DFT results

Calculations on KRb3Li4Te4 in I4mm with optB88-vdW (remark: doubtful: it includes the strain energy of another functional's geometry) yield an E_form of -1.15 eV/atom.
Calculations on Cu4Ga3AlO8 in P-3m1 with MACE-MPA-0 (machine-learned potential) yield an E_form of -1.64 eV/atom.
Calculations on TaNbCo2 in P2_1/m, no. 11 with HSE (remark: doubtful: it includes the strain energy of another functional's geometry) yield an E_form of 0.07 eV/atom.
With WC, we obtain for a sheet of ZrSnSe4 in C2/m (1 layer) (remark: doubtful: it includes the strain energy of another functional's geometry) an E_form of -0.77 eV/atom.
Calculations on Sn4Sb3AsS2Te8 in Cm, no. 8 with rev-vdW-DF2 yield an E_form of -0.24 eV/atom.
Calculations on V5Cr4 in I4/mmm, no. 139 with LDA (remark: doubtful: it includes the strain energy of another functional's geometry) yield an E_form of -0.06 eV/atom.
With GGA-PBEsol, we obtain for scheelite ScVO4 an E_form of -2.93 eV/atom.
Calculations on Ag4Hg2Ge2TeS3Se4 in P1, no. 1 with r²SCAN (remark: doubtful: it includes the strain energy of another functional's geometry) yield an E_form of -0.23 eV/atom.
With GGA-PBEsol, we obtain for Sn4GeTe5 in I4, no. 79 an E_form of -0.24 eV/atom.
Calculations on Cr4Fe in C2/m, no. 12 with HSE (remark: doubtful: it includes the strain energy of another functional's geometry) yield an E_form of 0.95 eV/atom.
Calculations on Co2CuSn4 in R-3m, no. 166 with r²SCAN yield an E_form of 0.07 eV/atom.
Calculations on Sc6SiSe5 in C2/m with TM (remark: doubtful: it includes the strain energy of another functional's geometry) yield an E_form of -1.58 eV/atom.